[r2SCAN+D3(BJ)] ordered W₀.₅Mo₀.₅Se₂ (space group #12): atomic volume = 21 Å³ per atom
[PET-OMat-S (machine-learned potential)] ordered HgS₀.₆Se₀.₄ (space group #160): atomic volume = 28 Å³ per atom